At the r²SCAN+D3(BJ) level, SbGaTe3 [P21/m] shows a volume of 32.3 Å³/atom.
According to HSE12, MgYAu2Cd2 [P-3m1] (+1% biaxial strain in the (0001) plane) has a volume of 21.7 Å³/atom.